Calculated properties

amorphous In-Ga-Zn oxide (In:Ga:Zn = 2:3:1), O atom (of a hydroxyl; neighbours In at 2.11 Å (which has 5 O), In at 2.46 Å (6 O), In at 2.51 Å (5 O); H at 0.977 Å; 0.98 Å from the defect) at interstitial H (charge -1; as a hydroxyl; nearest metals In at 2.6 Å, Ga at 2.8 Å, In at 2.9 Å, Ga at 3.0 Å and In at 3.1 Å) by HSE06 ΔSCF on r2SCAN geometries (remark: a learned potential made the glass; metals trap two of the electrons, and in HSE06 such forms are almost never as stable as charge +1; includes a lasting rearrangement of the glass; without the cell's charged background, about 0.2 eV higher per unit of positive charge) => core-electron binding energy shift ΔCEBE of O 1s from the O mean in the defect-free film 1.21 eV
Al2O3 on Ga-terminated GaAs(001), As atom (bonded to 3 Ga at 2.37 to 2.46 Å and 1 Mg at 2.50 Å; bonded to the added Mg; 2.2 Å into the GaAs from the interface) at a Ga dangling bond (backed by two As and one O) with Mg in place of the Ga (charge 0; at the interface) in a stack by HSE06 (remark: one small model of the interface; includes a wider rearrangement of the stack; atoms move off their sites; the defect has rebonded away from its first site) => IAO-derived net atomic charge q(As) in the ground state -0.47 e
m-ZrO<sub>2</sub>(-111), clean surface, reaction Zr(OiPr)4* + 4 H* (on O) → Zr vacancy holding 4 H + Zr(OiPr)4(g) at a top Zr atom (originally bonded to 6 O), 1.33 nm² cell by r2SCAN+rVV10 (remark: not checked against measurements; a state may be metastable; the last uptake includes an O atom's return to its site) => energy change on desorption of the etch product 4.38 eV
HfB2 in P6/mmm, W migration by the interstitial mechanism by PBEsol on r2SCAN geometries (remark: not checked against measurements) => true interstitial energy above the ground-state configuration on a host lattice site 0.62 eV
α-In<sub>2</sub>Se<sub>3</sub>-type monolayer of GaInS<sub>2</sub>Se with S-Ga-Se-In-S stacking from the bottom, relaxed from a polar start, fourfold metal below and sixfold above by PBEsol with spin-orbit coupling (remark: not checked against measurements) => calculated E<sub>gap</sub> 0.30 eV
antipolar o-HfO<sub>2</sub> (Pbca) with 12.5% of cation sites occupied by Y and 6.25% by W, stress-free, one quasi-random Hf26Y4W2O64 cell by LDA (remark: not checked against measurements) => smallest pseudocubic lattice constant 4.980 angstrom, intermediate edge length of the pseudocubic cell 5.030 angstrom, longest edge of the pseudocubic cell 5.197 angstrom
zinc-blende gallium antimonide, missing antimony atom (v<sub>Sb</sub>), charge -1, atom: Ga with 3 Sb at 2.71 to 2.96 Å and 1 Ga at 2.84 Å, 2.1 Å from the defect by r²SCAN (remark: metastable, as the same atoms form a lower defect) => ground-state q<sub>Bader</sub>(Ga) 0.26 e, change in Ga Bader charge relative to the perfect crystal -0.05 e
H-terminated Si(100)-(2×1) (one H per dimer atom), C atom (in C5H5Ni; bonded to H, 2 C and Ni; one of 5 alike) of the adsorbed product of the step Si-H* + NiCp2 → Si-Ni(C5H5)* + CpH, coverage 0.85 per nm² by r2SCAN ΔSCF on r2SCAN+rVV10 geometries (remark: its lab check passed, but had no case like this; the product may have lower forms; less sure, as electrons probably drifted into a level that the hole pulls down) => C 1s BE (vs. E<sub>vac</sub> of the adsorbate-free surface, one-point calibration to experiment) 289.19 eV
bare wurtzite ZnO(10-10), ligand transfer O* + SOBr2 → O-SOBr* + Br*, which hands Br to a top Zn atom (originally bonded to 3 O), 1.34 nm² cell by ωB97M-V//r2SCAN+rVV10 (remark: not checked against measurements) => lowest reaction energy found among the sites, separated reactants to product -3.40 eV
single cobalt adatom at a close-packed step of Ni(100) by transition-state theory on r2SCAN+rVV10 with RPBE's prefactor (remark: this method missed its lab check on barriers) => hopping rate per path for step descent at 25 °C 1.5e-08 s⁻¹, hopping rate per path for step descent at 100 °C 0.00020 s⁻¹, hopping rate per path for step descent at 250 °C 9.3 s⁻¹, hopping rate per path for step descent at 400 °C 3700 s⁻¹
4H-silicon carbide, titanium-for-carbon substitution (Ti<sub>C</sub>), 4H polytype, hexagonal (h) C site, charge +1, 1 unpaired electron, Ti relaxed off the site, like an interstitial beside a vacancy, no free-carrier scattering, 1e20 defects/cm³ by r2SCAN + T-matrix and Boltzmann transport (remark: this method missed its lab check on dopants that give free carriers; leaves out scattering by the defect's spin or reorientation) => average inverse relaxation time for phonon-defect scattering at 2 THz (mass term only) 0.12 ns⁻¹, average inverse relaxation time for phonon-defect scattering at 3 THz (mass term only) 0.72 ns⁻¹, average inverse relaxation time for phonon-defect scattering at 4 THz (mass term only) 2.8 ns⁻¹, average inverse relaxation time for phonon-defect scattering at 6 THz (mass term only) 28 ns⁻¹, average inverse relaxation time for phonon-defect scattering at 8 THz (mass term only) 110 ns⁻¹, average inverse relaxation time for phonon-defect scattering at 12 THz (mass term only) 40 ns⁻¹
loss of one O atom from adsorbed N<sub>2</sub>O to the Mo(110) surface, leaving N<sub>2</sub>* and O*, at a chlorine precoverage of 8.9 atoms per nm², 1.12 nm² cell by harmonic transition-state theory on rev-vdW-DF2 (remark: this method missed its lab check on clean surfaces' barriers; the layer rearranges into a higher form than its reference, and a lower one may exist; the barrier may be far too high, as the path may not begin at the reactant's lowest pose) => log10 k<sub>b</sub> (s⁻¹ per site, unit coverages) at 300 °C -18.7
amorphous Si3N4 with 4.3 F and 4.3 NH per nm², N atom (bonded to 2 H and C, and to Si of the surface; donating an H bond to N) of intact adsorbed aniline, coverage 0.86 per nm² by HSE06 ΔSCF on r2SCAN+rVV10 geometries (remark: not checked against measurements; one small patch, and a learned potential made the glass; the surface is metastable, as it has a lower form) => N 1s core-electron binding energy shift ΔCEBE relative to N with 2 H and C as bonded neighbours in aniline vapour 0.34 eV
LiNbO3-type lithium tantalate, niobium-for-lithium substitution (Nb<sub>Li</sub>) by HSE06 => ZPL position for hole capture by a center of charge +3 3.79 eV, Franck–Condon shift for hole capture at charge +3 1.23 eV, average phonon energy for hole capture in charge state +3 74 meV, lower limit of the Huang-Rhys parameter for hole capture at q = +3 16.8, classical barrier for nonradiative hole capture in charge state +3 1.32 eV, emission peak energy for radiative hole capture in charge state +3 2.55 eV
In replacing As near the interface of HfO<sub>2</sub> on In-terminated InAs(001), 1.1 Å into the InAs from interface 2, the lower cation-terminated (001) face of InAs against HfO2, at a site bonded to 4 In by TASK (remark: one site in one model; one charge is only metastable; includes a wider rearrangement of the stack; not converged with the cell's size; the same calculation in HSE06 missed its lab check) => +4/+3 trap level above the InAs valence band edge 0.67 eV, +3/+2 trap level above the InAs valence band edge -0.14 eV
m-hafnium oxide, complex formed by a barium-for-hafnium substitution and a barium-for-hafnium substitution (Ba<sub>Hf</sub>–Ba<sub>Hf</sub>), charge -1, spin 1/2, about C1 symmetry, nucleus: Hf with 7 O at 2.01 to 2.28 Å, 2.01 Å from the atom with the most spin by PBEsol on HSE06 geometries (remark: this charge is never the stable one) => net spin within the atom's Voronoi cell -0.013 electrons
the aqueous conversion of [CuF4(H2O)2]⁻ (octahedral, triplet) to [CuF4]⁻ (square planar, singlet), balanced by liquid water by PBE0-D3(BJ)/SMD//B3LYP-D4 with no outer waters (remark: not checked against measurements) => standard free energy change ΔG° at 25 °C -10.0 kJ mol⁻¹
Ru(0001), with a quarter layer of O in hcp hollows (2×2), gain peak (mostly the antisymmetric C-H stretch of CH3 bonded to Pt; the higher in wavenumber of 2 such) in the infrared difference spectrum (after less before, reacting groups only, field normal to the surface, 20 cm-1 line width) of the step Pt(MeCp)Me3 → C9H15Pt* + H* (Pt(MeCp)Me3 dissociates at a C-H bond of the ring's methyl), 1.0 nm² cell by r2SCAN+rVV10 (remark: such values missed their lab check in r2SCAN+rVV10; the product may have lower forms) => band position (harmonic approximation) 3121 cm⁻¹
aqueous protolysis reaction [Fe(C<sub>3</sub>H<sub>4</sub>N<sub>2</sub>)<sub>2</sub>(H<sub>2</sub>O)<sub>4</sub>]³⁺ ⇄ [Fe(C<sub>3</sub>H<sub>4</sub>N<sub>2</sub>)<sub>2</sub>(OH)(H<sub>2</sub>O)<sub>3</sub>]²⁺ + H⁺, ligand, in any protonation state: imidazole by r2SCAN-D4/SMD//B3LYP-D4 with no outer waters and a literature proton hydration energy (remark: the same calculation in ωB97M-V/SMD missed its lab check; the method's mean absolute error on like measurements is 4.0 log units) => pKa value at 25 °C -4.7
bimolecular gas-phase exchange SiBr<sub>4</sub> + Ga(CH<sub>3</sub>)<sub>3</sub> → SiBr<sub>3</sub>CH<sub>3</sub> + Ga(CH<sub>3</sub>)<sub>2</sub>Br by PBE0-D3(BJ)//ωB97X-D3(BJ) (remark: not checked against measurements) => enthalpy of reaction at 298 K -99.7 kJ mol⁻¹
product complex of the gas-phase ligand exchange TiCpCl3 + AlH3 → TiHCl3 + AlH2Cp, singlet by r2SCAN-D4//ωB97X-D3(BJ) (remark: not checked against measurements) => H − H(separated reactants) at 298 K -6.7 kJ mol⁻¹
α-Al2O3 in R-3c, Ca on Al's site next to N on O's site, in its lowest form at each charge by HSE06 (remark: the supercell may bias an open shell's anisotropy; not checked against measurements) => lowest principal elastic dipole moment at charge -1 and E<sub>F</sub> = E<sub>v</sub> (positive sign: defect expands the lattice) 13.6 eV, elastic dipole P<sub>mid</sub> (intermediate eigenvalue, positive for outward expansion of the crystal), charge -1, E<sub>F</sub> = VBM 29.5 eV, largest principal value of the elastic dipole tensor in charge state -1 with the Fermi level at the VBM (positive for lattice expansion) 30.4 eV
amorphous In-Ga-Zn oxide (In:Ga:Zn = 1:3:6), O atom (bonded to 1 Ga and 3 Zn; 3.63 Å from the defect) at interstitial H (charge -1; as a hydroxyl; nearest metals Zn at 2.3 Å, Zn at 2.4 Å, Ga at 2.6 Å, Zn at 2.6 Å and In at 3.0 Å) by r²SCAN (remark: such values missed their lab check; a learned potential made the glass; metals trap two of the electrons, and in HSE06 such forms are almost never as stable as charge +1; includes a lasting rearrangement of the glass) => nuclear quadrupole coupling constant C_Q of ¹⁷O 3.97 MHz, asymmetry parameter η of the electric field gradient tensor 0.15
protonolysis reaction TaH<sub>2</sub>I<sub>3</sub>(g) + H<sub>2</sub>(g) → TaH<sub>3</sub>I<sub>2</sub>(g) + HI(g) by CCSD(T)//ωB97X-D3(BJ) (remark: the same calculation in ωB97M-V missed its lab check on transition metals' reaction enthalpies) => enthalpy of reaction at 298 K 143.7 kJ mol⁻¹
rutile tin dioxide, complex formed by a niobium-for-tin substitution and a nitrogen-for-oxygen substitution (Nb<sub>Sn</sub>–N<sub>O</sub>), in its lowest form at each charge by DD-r2SCAN (remark: the pair may not be bound; its two charges lie on unlike sites or axes; not checked against measurements) => (+1/0) donor level above the valence band 2.04 eV, pressure coefficient of the energy separation from the VBM up to the (+1/0) level -5 meV/GPa, pressure coefficient of E<sub>C</sub> − ε(+1/0) 59 meV/GPa
gaseous GaH2(OSiMe3), name: dihydrido(trimethylsiloxo)gallium by G0W0@ωB97X-D3(BJ)//ωB97X-D3(BJ) (remark: not checked against measurements) => binding energy of the occupied level numbered 14 from the HOMO, degenerate sets counted once 29.5 eV
bixbyite indium oxide in Ia-3, sodium-for-indium substitution (Na<sub>In</sub>), on the In site with 6 O neighbours at a mean 2.18 Å, net spin 1 μB at charge -1 and 0 μB at charge -2 by HISS (remark: one charge is never the lowest (negative U); the host also self-traps holes; such values missed their lab check) => vertical emission energy for radiative hole capture at charge state -2 0.48 eV, vertical optical transition energy for hole ionization at q = -1 3.07 eV
amorphous In-Ga-O with In:Ga = 1:1, hydroxyl's O at interstitial H (charge +1) by r2SCAN with a full core hole (remark: such values missed their lab check; a learned potential made the glass; some sites include a lasting rearrangement of the glass) => mean O K-edge absorption onset over the 5 sites bonded to 3 In (cross-section threshold 0.25 Mb, 1 eV broadening, calibrated to the measured ZnO peak) 533.34 eV, mean O K-edge leading-edge position at 0.25 Mb for the 9 sites with 1 In and 1 Ga in the first coordination shell (1 eV broadening, calibrated to the experimental ZnO peak position) 533.18 eV, centroid of the O K-edge X-ray absorption spectrum between 528 and 548 eV, broadened by 1 eV, aligned to the experimental peak of ZnO and averaged over 32 sites 539.52 eV, O K-edge absorption centroid (528–548 eV, 1 eV broadening, calibrated to the measured ZnO peak, minimum over 32 sites) 538.71 eV, max E<sub>centroid</sub> across 32 sites for O K-edge XAS (528–548 eV, 1 eV broadening, calibrated on the measured ZnO peak) 540.04 eV, 1σ spread of the O K-edge absorption centroid over 32 sites 0.31 eV
bare β-Ga2O3(010), ordered monolayer of the amine C8H19N (R-NH2 → RNH2*, R = octyl), 1.46 molecules per nm², 1 per cell by optB88-vdW on rev-vdW-DF2 geometries (remark: not checked against measurements; the uncoated surface has a lower, rebuilt form) => energy change per molecule on reaction of the gas with the uncoated surface (negative if energy is released) -2.96 eV
zinc-blende aluminum arsenide, complex formed by a silicon-for-aluminum substitution and a carbon-for-arsenic substitution (Si<sub>Al</sub>–C<sub>As</sub>), charge 0, atom: C with 1 Si at 1.90 Å and 3 Al at 2.08 Å, part of the defect by PBEsol ΔSCF on r2SCAN geometries (remark: such values missed their lab check; one k-point can split like atoms by about 0.3 eV) => C 1s XPS chemical shift vs. C on the As site (q = -1) 0.91 eV
pristine InAs(110), C atom (in CH3; bonded to 3 H, and to In of the surface) of the adsorbed product of the step InMe3 → InMe2* + Me*, coverage 0.64 per nm² by HSE06 ΔSCF on r2SCAN+rVV10 geometries (remark: not checked against measurements; the product may have lower forms) => E<sub>B</sub>(C 1s) − E<sub>B</sub>(C 1s, C bonded to 3 H and In in gas-phase InMe3) -1.63 eV
zinc-blende gallium arsenide in F-43m, complex formed by a gallium antisite on the arsenic site and a copper-for-gallium substitution (Ga<sub>As</sub>–Cu<sub>Ga</sub>), in its lowest form at each charge by r²SCAN => (-1/-2) double acceptor level above the valence band 0.52 eV, pressure coefficient of the energy separation from the VBM up to the (-1/-2) level 12 meV/GPa, pressure coefficient of E<sub>C</sub> − ε(-1/-2) 99 meV/GPa